## Pt₃YB (P4mm)
DFT (r2SCAN) results
phonon-limited basal-plane resistivity at room temperature: 10.17 μΩ·cm
phonon-induced electrical resistivity in the c direction at room temperature: 8.092 μΩ·cm
λ: 0.151
mean free path l_e of conduction electrons at room temperature: 26.20 nm

## NbTaSnO₆ (Cm), +1% (001) biaxial strain, out-of-plane dimension fixed
hybrid DFT (HSE06) results
strain energy E_s: 2.163 meV atom⁻¹
⟨σ_∥⟩ (tension positive): 2.265 GPa

## strontium hexafluorosilicate (Fm3̄m)
hybrid DFT (HSE06) results
theoretical energy band gap: 9.3 eV

## Pd4Ag (C2/m)
DFT (r2SCAN) results
atomic volume: 15 Å³ per atom

## Ni₄MnSc (F4̄3m)
MACE-MPA-0 (machine-learned potential) results
softest optical mode frequency at q = 0 (negative if unstable): 105.1 cm⁻¹

## Li4Ge4AsP3 (R3m)
DFT (r2SCAN) results
m_h* (harmonic average over directions): 0.435 m_e
maximum zone-centre vibrational frequency of the computational cell: 365.5 cm⁻¹

## CdHgS2 (I-42d)
MGGAC results
theoretical energy band gap: 1.2 eV

## CdSb2 (I4122), +1.5% biaxial strain in the (110) plane
WC results
electronic DOS in a window of about ±0.2 eV centered on the Fermi energy: 0.161 states/eV per atom

## AuTa (Pmmn)
PET-OMAD-S (machine-learned potential) results
bulk modulus: 201 GPa

## BaMnCoP2 (I-4m2)
PBEsol+DMFT results
long-time d-shell moment in the paramagnet (maximum over sites): 0.484 Bohr magnetons
max. instantaneous d moment: 1.996 Bohr magnetons
QP mass enhancement: 1.420

## In₅NP₃As (Imm2)
DFT-PBEsol results
isotropic shear modulus μ (Hill approximation): 31.36 GPa
Young's modulus (Voigt–Reuss–Hill average): 82.21 GPa
Poisson's ratio ν_H in the Hill approximation: 0.311
empirical Vickers hardness estimate: 4.735 GPa
longitudinal acoustic velocity (polycrystalline average): 4.631 km/s
transverse sound velocity v_t of the polycrystalline aggregate: 2.426 km/s

## Mo₂LaC₂ (I4/mmm)
DFT-PBEsol results
theoretical energy band gap: 0.0 eV